First-principles data

Crystal  Symmetry  System  Theory  Ionisation energy [eV]
CsAgTeS₃  P2₁/c  (001) face, t_film = 4.1 Å  r²SCAN  4.46
ScIn₄N₅  Cm  (010) face, t_film = 7.0 Å  r2SCAN+D3(BJ)-ATM  4.92
CsPdCl₃  Ibam  (110) face, t_film = 8.3 Å  DFT-LDA  5.64
LaInPo₂  Amm2  (110) face, t_film = 9.7 Å  HSE  3.76
SnHgS2  P-3m1  (11-20) surface, 9.1 Å film  GGA-PBEsol  5.18
Ca₂AgAuAs₂  -  slab cut parallel to the (112̄0) plane, approximately 9 Å thick, with Cu on the outermost Ag sites  HSE  4.38
Ga₃NP₂  Imm2  (010) face, t_film = 21.9 Å  r²SCAN  5.50
InAlS₃  C2/m  isolated sheet, N = 2 layers  HISS+SOC  8.04
Cr₂InCl₆  P3̄1m  (112̄0) face, t_film = 6.2 Å  DFT-LDA  5.70
K₃BAs₂  C2/c  (110) face, t_film = 6.3 Å  r²SCAN  3.01
CsO  Cmce  (110) face, t_film = 13.3 Å  HSE  2.59
Li₂CaBr₄  C2/m  (110) face, t_film = 16.2 Å  PBEsol+D3(BJ)  6.78
Cd3ZnS3Te  P3m1  (11-20) surface, 8.3 Å film  r²SCAN  5.83
Sr₂Ag₂ZrS₅  C2/m  (010) face, t_film = 3.9 Å  optB88-vdW  6.13
Li₂O  P4₂/mnm  (101) face, t_film = 12.4 Å  DFT-LDA  4.29
NaP  -  slab cut parallel to the (001) plane, approximately 10 Å thick, with Li on the outermost Na sites  HSEsol  4.01